DFT results

MgZnO2 (Pmc21) with 12.5% of the Zn sites occupied by Nb (2.6×10²¹ cm⁻³), ordered alloy, periodic array of neutral dopants, at the undoped r2SCAN lattice, site symmetry m, no spin-orbit coupling / DFT-r2SCAN (remark: not checked against measurements; the host is distorted throughout the cell; another form is close in energy, and other methods may prefer it) / centroid of the minority-spin Nb d resonance in the conduction band, measured from the valence band maximum 5.35 eV / lower edge of the minority-spin Nb d resonance in the conduction band relative to the valence band maximum 4.52 eV / top of the minority-spin Nb d-derived conduction-band states, measured from the valence band maximum 5.97 eV / electron occupancy of the spin-down (minority) Nb d level in the conduction band 0.0 % / Nb site projection of the spin-minority Nb d-derived conduction-band state 65 %